| formula | symmetry | case | functional | remark | result |
|---|---|---|---|---|---|
| BaY6Mg2O12 | P-6 | (10-11) surface plane | DFT (r2SCAN) | perhaps lowered by a distortion | surface energy 1.17 J/m2 |
| 1T-iridium ditelluride | - | - | rev-vdW-DF2 | - | formation energy -0.23 eV/atom |
| Bi2FeO6 | P-1 | - | DFT (r2SCAN) | - | volume 15.1 Å³/atom |
| NiSnBr6 | P-31c | - | HSE06 with spin-orbit coupling where it matters, over all directions | without spin-orbit coupling | mean electron effective mass 1.26 m_e |